## In4Ga3P3Sb4 (Cm), P = 1.5 GPa
DFT (r2SCAN) results
V/N: 27.5 Å³/atom

## B3 BeS
DFT (PBE) results
calculated minimum vertical band gap: 5.624 eV

## Ta3VO10 (Pm), under biaxial strain of +1.6% in the (001) plane, other dimensions fixed
PET-OMat-S+D3(BJ) (machine-learned potential) results
E_strained − E_unstrained: 8.022 meV per atom
average in-plane stress (tensile positive): 5.425 GPa

## PbC11 (P-6m2)
DFT (LDA) results
remark: doubtful: it includes the strain energy of another functional's geometry
formation energy from the elements: 2.40 eV/atom

## GeBiSbTe4 (I-4m2)
DFT (PBEsol) results
unit cell dimension a: 6.066 Å
c-axis length: 12.02 Å
mass density: 6.862 g/cm^3
average nearest-neighbor distance: 2.979 Å

## SnSi5 (Imm2), -1% biaxial strain in the (001) plane
GW (G0W0 from PBE) results
calculated minimum vertical band gap: 1.066 eV

## Ga2AlSb3 (Imm2)
vdW-DF-cx results
lowest Γ-point phonon frequency excluding acoustic modes (imaginary reported as negative): 52.88 cm^-1

## GeBi2Te4, 2D sheet
HSE06@PBE results
electron affinity: 3.96 eV

## Mg6LuHf (P-6m2)
DFT (PBEsol) results
mass density: 4.645 g/cm^3
average nearest-neighbor distance: 3.125 Å
unit cell dimension a: 6.377 Å
c-axis length: 5.069 Å
mean distance d_avg of the 12 nearest atoms from the Hf site: 3.150 Å

## Sr2HfO4 (I4/mmm), P = 6 GPa
SevenNet-0 (machine-learned potential) results
V/N: 14.9 Å³/atom

## MnNiTi2O6 (R3), sheared by +3.38% between the [11-20] and [0001] axes
HSEsol results
calculated electronic band gap: 2.56 eV

## Ga3AlAs4 (Pm), biaxial ε_∥ = +2%, (001) plane
GFN1-xTB (tight binding) results
V/N: 24.1 Å³/atom